At the PET-OMat-S (machine-learned potential) level, Li2PbTiSe4 (Pmm2) (remark: without LO-TO splitting) shows a top optical phonon of 307 cm⁻¹. According to PET-OMat-S (machine-learned potential), lanthanum silver oxysulfide (LaAgOS) (P3m1, trigonal) (-1.6% biaxial strain in the (0001) plane) (remark: without LO-TO splitting) has a top optical phonon of 285 cm⁻¹. According to r2SCAN+rVV10, a nanosheet of AgBP2S6 (+1.5% biaxial strain in its plane) (remark: without LO-TO splitting) has a top optical phonon of 654 cm⁻¹. At the r2SCAN meta-GGA level, InLiO (P4/mmm) (remark: without LO-TO splitting) shows a top optical phonon of 381 cm⁻¹.